Simulation summary

monoclinic HfO₂ in #14, O interstitial adjacent to interstitial H, total magnetization (μB): 1 for q = +2, 0 for q = +1, metastable minimum for q = +2; DD-r²SCAN (remark: the pair isn't bound at some charges; one charge is only metastable; such values missed their lab check); emission linewidth at 0 K for electron capture by the +2 charge state: 0.54 eV